DFT results

HfZrO4 [Pc], W on Hf's site next to interstitial H, net spin 2 μB at charge -1 and 1 μB at charge -2, in a metastable form at charge -1 / HSE06 + one-dimensional multiphonon theory (remark: such values missed their lab check badly, and real capture can be far faster) / direct multiphonon capture cross-section at 300 K (electron capture at charge -1): 2.9e-16 cm² / direct multiphonon capture cross-section at 150 K (electron capture at charge -1): 1e-16 cm² / direct multiphonon capture cross-section at 450 K (electron capture at charge -1): 4.2e-16 cm² / direct multiphonon capture coefficient at 300 K (electron capture at charge -1): 2.5e-09 cm³/s / activation energy of the capture cross-section near 300 K (electron capture at charge -1): 0.03 eV
monoclinic ZrO2, Se-on-O substitution, O site, CN = 3 (Zr), d_avg = 2.09 Å, M = 0 μB (q = +8), 1 μB (q = +7) / DD-r²SCAN (remark: it has rearranged away from the named sites; one charge is never the lowest (negative U); an unsure charge correction; such values missed their lab check) / emission width at 0 K (electron capture at charge +8): 0.55 eV